First-principles data

Q: What does AM05 give for intermetallic HfTiAg10 (I4/mmm) (-1% [001] uniaxial strain)?
A: The DOS within ~0.4 eV of EF is 0.573 states/eV per atom.

Q: What does r²SCAN give for Pt7Ni5 (Pmm2) (+2% biaxial strain in the (010) plane)?
A: The net spin moment is 0.54 μB per atom.